Q: What does HSE06 on r2SCAN geometries give for a Ga atom (with a share of the trapped electrons; neighbours O at 1.90, 1.96 and 1.96 Å; nearest metal Ga at 2.48 Å; 2.41 Å from the defect) at interstitial H (charge -1; as a hydroxyl; nearest metals Ga at 2.4 Å, Ga at 2.5 Å, In at 2.6 Å, Ga at 3.0 Å and Ga at 3.1 Å) in amorphous indium gallium oxide with an atomic In:Ga ratio of 1:5 (remark: such values missed their lab check; a learned potential made the glass; metals trap two of the electrons, and in HSE06 such forms are almost never as stable as charge +1)?
A: The quadrupole coupling C_Q of ⁷¹Ga is -30.0 MHz and the field-gradient asymmetry η is 0.43.

Q: What does r²SCAN give for a Ga atom (bonded to 4 O; 3.80 Å from the defect) at an O vacancy holding two H (charge +2; as one H on metal and a hydroxyl; the missing O was bonded to 2 Ga and 1 Zn; nearest metals Ga at 1.8 Å, Zn at 2.2 Å, Ga at 2.9 Å, Zn at 3.1 Å and Ga at 3.2 Å) in amorphous Ga-Zn oxide (Ga:Zn = 1:1) (remark: such values missed their lab check; a learned potential made the glass)?
A: The quadrupole coupling C_Q of ⁷¹Ga is -15.1 MHz and the field-gradient asymmetry η is 0.77.

Q: What does r²SCAN give for a Ga atom (bonded to 4 O; 3.21 Å from the defect) at interstitial H (charge -1; as a hydroxyl; nearest metals Ga at 2.3 Å, Ga at 2.4 Å, Ga at 2.6 Å, Ga at 2.7 Å and Zn at 3.1 Å) in amorphous gallium zinc oxide with an atomic Ga:Zn ratio of 5:1 (remark: such values missed their lab check; a learned potential made the glass; metals trap two of the electrons)?
A: The quadrupole coupling C_Q of ⁷¹Ga is 24.1 MHz and the field-gradient asymmetry η is 0.29.

Task: estimate the LAK on r2SCAN geometries result for a Ga atom (bonded to 4 O; 2.67 Å from the defect) at an O vacancy (charge 0; the missing O was bonded to 2 Ga; nearest metals Ga at 1.4 Å, Ga at 1.6 Å, Ga at 2.7 Å, Ga at 3.6 Å and Ga at 3.6 Å) in Ga2O3 in the amorphous phase (remark: such values missed their lab check; a learned potential made the glass; the sign means little, as η is near 1).
Answer: quadrupole coupling C_Q of ⁷¹Ga -20.9 MHz

Task: estimate the r²SCAN result for a Ga atom (with a share of the trapped electrons; neighbours O at 1.85, 1.86 and 1.93 Å; nearest metal Ga at 2.47 Å; 4.62 Å from the defect) at interstitial H (charge -1; as a hydroxyl; nearest metals Ga at 2.5 Å, Ga at 2.7 Å, Ga at 3.1 Å, Ga at 3.3 Å and Ga at 3.3 Å) in amorphous gallium zinc oxide with an atomic Ga:Zn ratio of 2:1 (remark: such values missed their lab check; a learned potential made the glass; metals trap two of the electrons; includes a lasting rearrangement of the glass).
Answer: quadrupole coupling C_Q of ⁷¹Ga 16.7 MHz and field-gradient asymmetry η 0.44

Q: What does r²SCAN give for a Ga atom (bonded to 5 O; 3.21 Å from the defect) at an O vacancy holding two H (charge +2; as one H on metal and a hydroxyl; the missing O was bonded to 1 In, 1 Ga and 1 Zn; nearest metals Ga at 2.1 Å, Zn at 2.2 Å, In at 2.7 Å, Ga at 2.8 Å and Zn at 3.1 Å) in In-Ga-Zn oxide (amorphous, 1:4:1 metal atomic ratio) (remark: such values missed their lab check; a learned potential made the glass)?
A: The quadrupole coupling C_Q of ⁷¹Ga is 20.7 MHz and the field-gradient asymmetry η is 0.44.

Q: What does LAK on r2SCAN geometries give for a Ga atom (bonded to 6 O; to 5 O without the defect; 2.54 Å from the defect) at interstitial H (charge -1; as a hydroxyl; nearest metals In at 2.5 Å, In at 2.5 Å, Ga at 2.5 Å, Ga at 2.6 Å and In at 2.6 Å) in amorphous indium gallium oxide with an atomic In:Ga ratio of 1:2 (remark: such values missed their lab check; a learned potential made the glass; metals trap two of the electrons, and in HSE06 such forms are almost never as stable as charge +1)?
A: The quadrupole coupling C_Q of ⁷¹Ga is -9.8 MHz.

Q: What does LAK on r2SCAN geometries give for a Ga atom (bonded to 5 O; 3.78 Å from the defect) at interstitial H (charge -1; as H on metal; nearest metals In at 1.8 Å, In at 1.9 Å, In at 2.9 Å, In at 3.0 Å and Ga at 3.7 Å) in amorphous indium gallium oxide with an atomic In:Ga ratio of 2:1 (remark: such values missed their lab check; a learned potential made the glass; usually not the lowest form at this charge)?
A: The quadrupole coupling C_Q of ⁷¹Ga is -18.7 MHz.

Task: estimate the LAK on r2SCAN geometries result for a Ga atom (bonded to 5 O; to 4 O without the defect; 2.44 Å from the defect) at interstitial H (charge -1; as a hydroxyl; nearest metals Ga at 2.4 Å, Zn at 2.6 Å, In at 2.8 Å, Ga at 3.0 Å and Ga at 3.1 Å) in In-Ga-Zn oxide (amorphous, 2:3:1 metal atomic ratio) (remark: such values missed their lab check; a learned potential made the glass; metals trap two of the electrons, and in HSE06 such forms are almost never as stable as charge +1; includes a lasting rearrangement of the glass; the sign means little, as η is near 1).
Answer: quadrupole coupling C_Q of ⁷¹Ga 26.1 MHz